When the bond scission of adsorbed Al(CH3)F2 that gives Al(CH3)F* and F* on molybdenum (321) is calculated with r2SCAN+rVV10//rev-vdW-DF2 (remark: this method puts whole depositions too far uphill), the reaction energy relative to isolated adsorbed species, without coadsorbate interactions is -0.27 eV. When the surface reaction CH2NH2(ads) → CHNH2(ads) + H(ads) on ScSi(010) with mixed Sc/Si termination (c < a < b) is calculated with RPBE//rev-vdW-DF2 (remark: not checked against measurements), the reaction energy relative to isolated adsorbed species, without coadsorbate interactions is 0.84 eV. When the reaction Si-H* + SiCl4 → Si-SiCl3* + HCl on H-terminated Si(110) (one H per top-layer Si atom) (slab cell with a surface area of 1.25 nm²) is calculated with ωB97M-V//r2SCAN+rVV10 (remark: not checked against measurements), the energy of the adsorbed products relative to the separated reactants is 0.50 eV, the overall reaction energy, separated reactants to separated products is 0.73 eV and the energy required to desorb the gaseous product is 0.22 eV. We ran ωB97M-V//r2SCAN+rVV10 on the reaction OH* + aniline → NHPh* + H2O (surface group's replacement) on hydroxylated monoclinic ZrO2(-111) surface with a bridging OH density of 4.5 nm⁻² (lateral cell area of 1.33 nm²) (remark: not checked against measurements; the product isn't quite the equation's) and found that its reaction energy ΔE, separated reactants → separated products is -0.02 eV, its energy change from separated reactants to products still adsorbed on the surface is -1.24 eV and its energy of desorption of the gaseous product is 1.22 eV. When the reaction COOH* → CO* + OH* on Ni/Si-terminated NiSi(111) is calculated with r2SCAN+rVV10//rev-vdW-DF2 (remark: not checked against measurements), the reaction energy relative to isolated adsorbed species, without coadsorbate interactions is -0.67 eV. We ran rev-vdW-DF2//r2SCAN+rVV10 on the reaction O-[C4H12NSi]* + RuCp2 → O-Ru(C5H5)* + [C4H12NSi]C5H5 (RuCp2 = bis(cyclopentadienyl)ruthenium) at a full inhibitor layer of bis(dimethylamino)dimethylsilane (bound by SiMe2(NMe2)2 + H* → SiC4H12N* + C2H7N; 2.1 per nm²) on OH-terminated amorphous SiO2 (4.1 OH nm⁻²) (slab cell with a surface area of 1.45 nm²) (remark: not checked against measurements; one patch of a glass that a learned potential made; the slab has a lower form) and found that its energy of the adsorbed products relative to the separated reactants is 3.05 eV and its overall reaction energy, separated reactants to separated products is 3.46 eV. When the reaction SiH2F* → SiH2* + F* on W(110) is calculated with RPBE//rev-vdW-DF2 (remark: not checked against measurements), the reaction energy relative to isolated adsorbed species, without coadsorbate interactions is 0.38 eV. When the reaction [C2H3O2]* + MoO2Cl2 → Cl* + [C2H3O2]MoO2Cl* at a full inhibitor layer of acetic acid (bound by AcOH + OH* → C2H3O2* + H2O; 5.7 per nm²) on wurtzite CoO(0001) with 5.7 bridging OH per nm² (a model of cobalt's native oxide) (1.40 nm² cell) is calculated with rev-vdW-DF2//r2SCAN+rVV10 (remark: not checked against measurements; in the adsorbed product the ligand only bridges to the surface; this method nearly closes the oxide's gap), the energy of the adsorbed products relative to the separated reactants is -0.57 eV. We ran r2SCAN+rVV10//rev-vdW-DF2 on the reaction Hf(N(CH3)2)2(NH)* → Hf(N(CH3)2)(NH)* + N(CH3)2* on Hf/N-terminated HfN(100) (remark: this method puts whole depositions too far uphill; the program warned about an electronic state) and found that its reaction energy relative to isolated adsorbed species, without coadsorbate interactions is 0.54 eV. We ran rev-vdW-DF2 on decomposition of adsorbed RuO(CH2CHCH2) to adsorbed RuO and adsorbed CH2CHCH2 on the Ru(0001) surface (remark: this method puts whole depositions too far uphill) and found that its reaction energy relative to isolated adsorbed species, without coadsorbate interactions is 0.15 eV. We ran r2SCAN+rVV10 on the reaction O-H* + Mo(MeCp)(CO)2(NO) → O-Mo(CO)2(NO)* + MeCpH (Mo(MeCp)(CO)2(NO) = dicarbonyl(methylcyclopentadienyl)(nitrosyl)molybdenum) at a full inhibitor layer of (dimethylamino)trimethylsilane (bound by SiMe3(NMe2) + H* → SiC3H9* + C2H7N; 2.7 per nm²), less one molecule per cell, on OH-terminated amorphous Al2O3 (7.2 OH nm⁻²) (slab cell with a surface area of 1.11 nm²) (remark: not checked against measurements; one patch of a glass that a learned potential made; the slab has a lower form) and found that its energy of the adsorbed products relative to the separated reactants is 0.32 eV and its overall reaction energy, separated reactants to separated products is 0.96 eV. When the surface dissociation step CH3CHCHC(CH3)O* + * → CH3CCHC(CH3)O* + H* on Al/Rh-terminated RhAl(110) is calculated with r2SCAN+rVV10//rev-vdW-DF2 (remark: not checked against measurements), the reaction energy relative to isolated adsorbed species, without coadsorbate interactions is 0.21 eV. When the reaction O-H* + Ru(EtCp)2 → O-Ru(EtCp)* + EtCpH (Ru(EtCp)2 = bis(ethylcyclopentadienyl)ruthenium) at a full inhibitor layer of (dimethylamino)trimethylsilane (bound by SiMe3(NMe2) + H* → SiC3H9* + C2H7N; 2.5 per nm²), less one molecule per cell, on disordered RuO2 layer on Ru(0001), with 3.8 OH per nm² (a model of ruthenium's native oxide) (1.57 nm² cell) is calculated with rev-vdW-DF2//r2SCAN+rVV10 (remark: not checked against measurements; its electronic state is in doubt; one patch of a glass that a learned potential made; the separated products may be too high), the overall reaction energy, separated reactants to separated products is 0.79 eV. When the reaction Ru(tmm)(CO)3 → Ru(tmm)(CO)2* + CO* (Ru(tmm)(CO)3 = tricarbonyl(trimethylenemethane)ruthenium) at a full inhibitor layer of pyridine (bound by pyridine → C5H4N* + ½ H2; 4.7 per nm²), less one molecule per cell, on clean Cu(111) surface (slab cell with a surface area of 1.48 nm²) is calculated with rev-vdW-DF2//r2SCAN+rVV10 (remark: not checked against measurements; the inhibitors move aside, over an unknown barrier), the energy of the adsorbed products relative to the separated reactants is 1.34 eV. We ran RPBE//rev-vdW-DF2 on the reaction CH2NH2* → CH2* + NH2* on Co/Si-terminated CoSi(100) (remark: not checked against measurements) and found that its reaction energy relative to isolated adsorbed species, without coadsorbate interactions is -0.33 eV. When the reaction Rh(acac)(cod)* → Rh(acac)* + cod* on Rh(111) (acac: acetylacetonate, cod: 1,5-cyclooctadiene) is calculated with RPBE//rev-vdW-DF2 (remark: this method puts whole depositions too far uphill), the reaction energy relative to isolated adsorbed species, without coadsorbate interactions is 0.79 eV. When AlH(CH3)2* + TaF5* → AlH(CH3)2F* + TaF4* on Al3Ta(110) (Al termination) is calculated with r2SCAN+rVV10//rev-vdW-DF2 (remark: this method puts whole depositions too far uphill), the reaction energy relative to isolated adsorbed species, without coadsorbate interactions is -0.14 eV. We ran ωB97M-V//r2SCAN+rVV10 on the reaction nPrCOOH → C4H7O2* + H* (by O-H scission, opening one of the surface's Si-N bonds; nPrCOOH = butanoic acid) on amorphous Si3N4 with 4.3×10¹⁴ cm⁻² NH2 and 4.3×10¹⁴ cm⁻² NH (slab cell with a surface area of 1.16 nm²) (remark: not checked against measurements; its edge-sharing tetrahedra may be unusually reactive; one patch of a glass that a learned potential made; the slab has a lower form) and found that its energy of the adsorbed products relative to the separated reactants is -1.19 eV. We ran rev-vdW-DF2 on the reaction TiBr2* + H* → TiBr* + HBr* on Si-terminated C54-TiSi2(111) (remark: this method puts whole depositions too far uphill) and found that its reaction energy relative to isolated adsorbed species, without coadsorbate interactions is 1.35 eV. We ran r2SCAN+rVV10//rev-vdW-DF2 on the conversion of adsorbed Ti(NH3)Cl2 to adsorbed Ti(HCl)(NH2)Cl on the N/Ti-terminated TiN(100) surface (remark: this method puts whole depositions too far uphill) and found that its reaction energy relative to isolated adsorbed species, without coadsorbate interactions is 1.60 eV. We ran optB88-vdW//rev-vdW-DF2 on the bond scission of adsorbed COOH that gives COH* and O* on iridium (111) (remark: not checked against measurements) and found that its reaction energy relative to isolated adsorbed species, without coadsorbate interactions is 0.25 eV. When the reaction HMe-amd* → Me-amd* + H* on Si-terminated MnP-type RhSi(011) (axes b < a < c) (HMe-amd: N,N'-dimethylacetamidine, Me-amd: N,N'-dimethylacetamidinate) is calculated with optB88-vdW//rev-vdW-DF2 (remark: not checked against measurements), the reaction energy relative to isolated adsorbed species, without coadsorbate interactions is -0.22 eV. When the reaction O-H* + Ru(C6H6)(chd) → O-Ru(C6H6)(chd·H)* (Ru(C6H6)(chd) = (benzene)(1,3-cyclohexadiene)ruthenium) on OH-terminated amorphous HfO2 (6.7 OH nm⁻²) (slab cell with a surface area of 1.19 nm²) is calculated with optB88-vdW//r2SCAN+rVV10 (remark: not checked against measurements; one patch of a glass that a learned potential made), the energy of the adsorbed products relative to the separated reactants is -0.85 eV. When the etch step (*Ge)2(*SiBr)GeBr → (*Ge)2GeBr2 + *Si (Br moving from its neighbour; once the site has reacted with 1 Br2) on bare Si0.5Ge0.5(100), with buckled dimers (p(2×2)) (A = 1.22 nm² per surface cell) is calculated with r2SCAN+rVV10 (remark: not checked against measurements; one random arrangement of the alloy; other bonds change too; the product isn't quite the equation's), the reaction energy is 0.33 eV. We ran RPBE//r2SCAN+rVV10 on the etch step CHF3(g) → CHF2 (near the surface, with no covalent bond to it) + F (on 1 Ni) (CHF3 breaking its C-F bond) on clean NiO(100) slab (A = 1.38 nm² per surface cell) (remark: not checked against measurements; its electronic state is in doubt; no Hubbard U) and found that its reaction energy ΔE_r from the isolated reactants to the product is 2.17 eV. When CH3CCH2* -> CH2CCH2* + H* on δ-Ni2Si(100) with Ni termination, in the b < a < c setting is calculated with rev-vdW-DF2 (remark: not checked against measurements), the reaction energy relative to isolated adsorbed species, without coadsorbate interactions is 0.36 eV.